Calculated properties

1. Dy$_{3}$Cu$_{4}$Sn$_{4}$ in Immm, No. 71: r2SCAN nearest neighbours (Cu–Cu) 2.58 Å, nearest neighbours (Cu–Sn) 2.61 Å, nearest neighbours (Dy–Sn) 3.03 Å
2. TiMo$_{2}$ in I4/mmm, No. 139: r2SCAN colour CIELAB (L*) 82, colour CIELAB (a*) 1, colour CIELAB (b*) -1, colour CIELAB (C*) 1
3. Pt$_{6}$Ge$_{5}$ in P2$_{1}$/m, No. 11: r2SCAN states at the Fermi level per eV per atom of its element (Pt 5d) 0.13, states at the Fermi level per eV per atom of its element (Ge 4s) 0.038, states at the Fermi level per eV per atom of its element (Ge 4p) 0.17
4. Nd$_{4}$S$_{3}$Br$_{6}$ in C2/c, No. 15: r2SCAN+rVV10 bulk over shear modulus 2.84, longitudinal sound speed 3.78 km/s, transverse sound speed 1.85 km/s, mean sound speed 2.08 km/s, Debye temperature 205 K, minimum lattice thermal conductivity 0.46 W/(m K)
5. Ti$_{2}$NbCu in P4/mmm, No. 123: r2SCAN states at the Fermi level 1.06 per eV per atom
6. HoScS3 in Pnma: r2SCAN energy of formation -2.29 eV/atom
7. BaPt2ZnGa in I-4m2: r2SCAN states at the Fermi level per eV per atom of its element (Ba 5d) 0.43, states at the Fermi level per eV per atom of its element (Pt 5d) 0.26, states at the Fermi level per eV per atom of its element (Zn 3d) 0.007, states at the Fermi level per eV per atom of its element (Ga 4s) 0.078, states at the Fermi level per eV per atom of its element (Ga 4p) 0.59
8. MnCoNi$_{4}$ in Pmmm, No. 47: r2SCAN volume 11.1 Å³/atom
9. Ru$_{2}$ZnSi in Cmcm, No. 63: r2SCAN colour CIELAB (L*) 68, colour CIELAB (a*) -4, colour CIELAB (b*) -8, colour CIELAB (C*) 9
10. KAgF4 in I4/mcm: r2SCAN+SOC valence spin splitting 0.00 meV, valence spin splitting coefficient α 0.00 eV Å, conduction spin splitting 0.00 meV, conduction spin splitting coefficient α 0.00 eV Å
11. V$_{2}$O$_{3}$F$_{3}$ in Cm, No. 8: HSE06 computed band gap 2.65 eV
12. Cu6ZnIn in Pmm2: r2SCAN wavelength (dip in reflectance) 390 nm, reflectance (dip in reflectance) 39 %
13. Rb$_{3}$BeF$_{5}$ in I4/mcm, No. 140: r2SCAN mean Bader charge (Rb) 0.90 e, mean Bader charge (Be) 1.78 e, mean Bader charge (F) -0.90 e
14. RaSr$_{2}$OsO$_{6}$(O$_{2}$) in P2/m, No. 10: r2SCAN shifted to the HSE06 gap refractive index at long wavelengths 2.56, electronic permittivity 6.53, refractive index at 589 nm 2.70, birefringence at long wavelengths 0.135, birefringence at 589 nm 0.619, onset of direct absorption at 1 per μm 1.31 eV
15. Cs$_{2}$YNpSe$_{4}$ in P2/m, No. 10: r2SCAN+rVV10 energy above hull 3 meV/atom, cohesive energy 4.62 eV/atom, density 5.71 g/cm³
16. Ba$_{7}$Ca$_{2}$Mn$_{3}$V$_{2}$O$_{20}$ in R$\bar{3}$m, No. 166: r2SCAN+U elastic constant (C11) 160 GPa, elastic constant (C12) 61.3 GPa, elastic constant (C13) 53.4 GPa, elastic constant (C33) 207 GPa, elastic constant (C44) 38.3 GPa, elastic constant (C14) -1.9 GPa